Simulation summary

Ra2MnMoO6 (space group Fm-3m, no. 225); r²SCAN+U shifted to the HSE06 gap; refractive index at long wavelengths 2.25; electronic permittivity 5.08; refractive index at 589 nm 2.36; onset of direct absorption at 1 per μm 2.96 eV; computed onset above band gap 0.25 eV; onset of direct absorption at 10 per μm 4.02 eV
Cu3B6O12·H2O (space group Fdd2, no. 43); r²SCAN+U; magnetisation 0.12 T
CaRh6Si4 (space group P-6m2); DFT (r2SCAN); energy of formation -0.96 eV/atom
KNa5P2 (space group Immm); r²SCAN+rVV10 shifted to the HSE06 gap; refractive index at long wavelengths 2.67; electronic permittivity 7.12; refractive index at 589 nm 2.72; birefringence at long wavelengths 0.088; birefringence at 589 nm 0.279; onset of direct absorption at 1 per μm 0.61 eV
C4H12N6O3 (space group P-1, no. 2); r²SCAN+rVV10; mean electron mass 17.00 m_e
CuPtO2 (space group Pmna); r²SCAN+U; mean Bader basin volume (Cu) 10.0 Å³; mean Bader basin volume (Pt) 17.6 Å³; mean Bader basin volume (O) 9.8 Å³
GaCrVO6 (space group P42nm, no. 102); r²SCAN+U; electrons per atom (filled shells, Ga 4s) 0.5; band centre from the valence band top (filled shells, Ga 4s) -6.71 eV; electrons per atom (filled shells, Ga 4p) 0.7; band centre from the valence band top (filled shells, Ga 4p) -4.89 eV; electrons per atom (filled shells, Cr 3d) 3.9; band centre from the valence band top (filled shells, Cr 3d) -3.29 eV
Rb2Pd3ZrS6 (space group Fmmm, no. 69); DFT (r2SCAN); distance to the next valence band 0.08 eV
Hf5Ru4Cu (space group P4/mmm, no. 123); DFT (r2SCAN) (remark: metallic, and in good metals electrons carry most of the heat); bulk over shear modulus 2.03; longitudinal sound speed 4.84 km/s; transverse sound speed 2.64 km/s; mean sound speed 2.95 km/s; Debye temperature 342 K; minimum lattice thermal conductivity 0.86 W/(m K)
Sc4C2TeSe (space group P-6m2); DFT (r2SCAN); volume 17.3 Å³/atom
BaHoCo4O7 (space group Cmc21, no. 36); r²SCAN+U; mean Bader charge (Ba) 1.60 e; mean Bader charge (Ho) 2.21 e; mean Bader charge (Co) 1.36 e; mean Bader charge (O) -1.32 e
Ta4Nb3Au (space group Pmmm); DFT (r2SCAN); computed band gap 0.00 eV